DFT results

With LDA on r2SCAN+rVV10 geometries, we obtain for a freestanding (110)-oriented rutile TiO2 (P42/mnm) film 6 cation layers thick (2×1 supercell, non-passivated, 1 Zn_Ti and 1 V_O in each 38 Å² cell, dopants placed in the outermost cation layer) (remark: not checked against measurements) a solution energy (taking up wurtzite ZnO and giving off rutile TiO2) of 1.194 eV per Zn and a change on doping in the vacuum-level step (face near the dopants minus far face) of -0.34 eV.
With r2SCAN on r2SCAN+rVV10 geometries, we obtain for a freestanding (110)-oriented rutile SnO2 (P42/mnm) film 6 cation layers thick (2×1 cell, bare, 1 Zn_Sn + 1 V_O per 43 Å² cell, dopants in the second cation layer) (remark: not checked against measurements) a solution energy (taking up wurtzite ZnO and giving off rutile SnO2) of 2.188 eV per Zn and a change on doping in the vacuum-level step (face near the dopants minus far face) of -0.07 eV.